Computed values

When S_C–C_i in cubic diamond (C) (charge +2, C1 symmetry, local vibrational mode: the 2nd highest of 3 found about its light atoms, mostly of atoms other than the defect's C) is calculated with RPBE at r2SCAN's lattice, the harmonic wavenumber ν̃ is 1533 cm^-1. When the band of the umbrella of CH3 bonded to Si (2 modes per cell) at the reacting site before the step O-H* + SiMe3(NMe2) → O-SiMe3* + HNMe2 on trimethylsilylated α-cristobalite SiO2(101) (2.4 OSiMe3/nm², 2.4 OH/nm²) (1.6 nm² surface cell) is calculated with r2SCAN+rVV10 (remark: such values missed their lab check in r2SCAN+rVV10; one of several forms of this termination), the intensity-weighted mean harmonic frequency is 1266 cm^-1 and the harmonic freq. (deuterated, H → D) is 1006 cm^-1. When the band of the Ge-P stretch of PH2 bonded to Ge (one mode per cell) at the reacting site after the step PH3(g) → PH2* + H* (at the two atoms of one dimer (bare Ge and bare Ge)) on bare Ge(001)-2×1 (2.6 nm² surface cell) is calculated with rev-vdW-DF2 (remark: the product may have lower forms), the band position (harmonic approximation) is 322 cm^-1. We ran rev-vdW-DF2 on the band of the C-C stretch of CH bonded to two C and Pt (mixed with the bend of CH bonded to two C and Pt; the 2nd highest in wavenumber of 3 such; 2 modes per cell) at the reacting site after the step Pt(MeCp)Me3 → Pt(MeCp)Me2* + Me* on Ru(0001), with a quarter layer of O in hcp hollows (2×2) (1.0 nm² surface cell) (remark: such values missed their lab check in r2SCAN+rVV10; the product may have lower forms) and found that its intensity-weighted mean harmonic frequency is 1329 cm^-1. We ran r2SCAN+rVV10 on the band of the antisymmetric C-H stretch of CH2 bonded to C and N (mixed with the C-H stretch of CH3 bonded to N; 2 modes per cell) at the reacting site after the step N-Hf(NH2)(NEtMe)2* + NH3 → N-Hf(NH2)2(NEtMe)* + HNEtMe (earlier: Hf(NEtMe)4 binds at N-H and loses NEtMe as HNEtMe, then NH3 replaces the grafted group's NEtMe with NH2, releasing HNEtMe) on β-Si3N4(0001) with 6.0 NH2/nm² and 6.0 NH/nm² (1.5 nm² surface cell) (remark: such values missed their lab check in r2SCAN+rVV10; the product may have lower forms) and found that its intensity-weighted mean harmonic frequency is 2905 cm^-1, its anharmonic wavenumber ν̃_anh (Morse approximation) is 2767 cm^-1 and its harmonic freq. (deuterated, H → D) is 2137 cm^-1. When the band of the C-H stretch of CH bonded to two C and two Mo (4 modes per cell) at the reacting site after the step RuCp2 → Ru(C5H5)* + C5H5* on bare Mo(110) (1.1 nm² cell) is calculated with r2SCAN+rVV10 (remark: such values missed their lab check in r2SCAN+rVV10; the product may have lower forms), the intensity-weighted mean harmonic frequency is 3127 cm^-1, the anharmonic wavenumber ν̃_anh (Morse approximation) is 2994 cm^-1 and the harmonic freq. (deuterated, H → D) is 2305 cm^-1. When P_N–N_i in wurtzite GaN (charge 0, Cs symmetry, local vibrational mode: the highest of 4, shared by the defect's N and P) is calculated with PBEsol at r2SCAN's lattice, the harmonic wavenumber ν̃ is 984 cm^-1. When Se_S–H_i in molybdenite (MoS2) [P6_3/mmc, hexagonal] (2H polytype, at the measured lattice, charge 0, C1 symmetry, local vibrational mode: the 2nd highest of 3, a bend or wag of H across its bond to S) is calculated with r2SCAN, the harmonic wavenumber ν̃ is 635 cm^-1 and the harmonic frequency with ³⁴S substituted for ³²S at a site 1.40 Å from the defect's H is 634 cm^-1. We ran rev-vdW-DF2 on the band of the rock of SnH3 bonded to Ge (2 modes per cell) at the reacting site after the step SnH4(g) → SnH3* + H* (at neighbouring atoms of two dimers in one row (bare Ge and bare Ge)) on bare Si(001)-2×1 (2.4 nm² surface cell) (remark: the product may have lower forms) and found that its intensity-weighted mean harmonic frequency is 360 cm^-1. We ran PBEsol on the band of the symmetric Si-O stretch of O bonded to Ga and Si (mixed with the Ga-O stretch of O bonded to Ga and Si; one mode per cell) at the reacting site after the step O-H* + O-SiH2(NHtBu)* → (O)2SiH2* + tBuNH2 (earlier: SiH2(NHtBu)2 binds at O-H and loses NHtBu as tBuNH2) on amorphous InGaZnO4 with 6.9 OH per nm² (1.2 nm² cell) (remark: such values missed their lab check in r2SCAN+rVV10; one small patch, and a learned potential made the glass; the product may have lower forms) and found that its band position (harmonic approximation) is 927 cm^-1. When Be_In–V_P in zinc-blende InP [F-43m, cubic] (charge 0, Cs symmetry, local vibrational mode: the highest of 9) is calculated with r2SCAN, the harmonic wavenumber ν̃ is 558 cm^-1 and the ω_harm (64-site cell, 1 k-point) is 563 cm^-1. When N_As–Si_Ga in zinc-blende GaAs (charge -1, Cs symmetry, local vibrational mode: the 2nd highest of 5) is calculated with RPBE at r2SCAN's lattice, the ω_harm (64-site cell, 1 k-point) is 538 cm^-1.